crystal & symmetry & functional & remark & result \\
\hline
Pnna BiTaO$_4$(010)/C2/c SnNb$_2$O$_6$(100) junction & - & r²SCAN+rVV10 & - & work of separation per unit area 1.71 J/m²; shortest interatomic distance across the interface 2.12 Å; interface dipole potential -1.54 eV \\
I4/mmm TiAl3(112) on F-43m ZnS(110) & - & r²SCAN+rVV10 & this method failed a lab check: work of separation & work of separation per unit area 1.11 J/m² \\
Fm-3m Rb2TeCl6(111) on P63/mmc MoTe2(0001) & - & r²SCAN+rVV10 & - & work of separation per unit area 0.272 J/m²; shortest interatomic distance across the interface 3.83 Å; interface dipole potential -0.115 eV \\
monoclinic Au$_3$Pd$_7$ & C2/m, No. 12 & r2SCAN & - & enthalpy of formation -0.06 eV/atom \\
Im-3m Li(110) on P63/mmc Hf2S(0001) & - & r²SCAN+rVV10 & - & work of separation per unit area 2.74 J/m²; shortest interatomic distance across the interface 2.26 Å; contact potential difference Φ(film) − Φ(substrate) -2.65 eV \\
P4/nmm ZrSiS(001) contact on R$\bar{3}$m Ge$_4$As$_2$Te$_7$(0001) & - & r²SCAN+rVV10 with HSE06 band edges & this method failed a lab check: a barrier's change between two metals on one substrate & Schottky barrier Φ$_p$ -0.0765 eV \\
Fm-3m YSb(100) on F-43m ScPdSb(100) & - & r²SCAN+rVV10 with HSE06 band edges & this method failed a lab check: a barrier's change between two metals on one substrate & Schottky barrier Φ$_n$ 0.545 eV; Schottky barrier Φ$_p$ -0.145 eV \\
Pbam PbZrO$_3$(001)/I$\bar{4}$ Cu$_2$ZnSnSe$_4$(100) junction & - & r²SCAN+rVV10 & - & work of separation per unit area 0.528 J/m²; shortest interatomic distance across the interface 1.84 Å; interface dipole potential -0.764 eV \\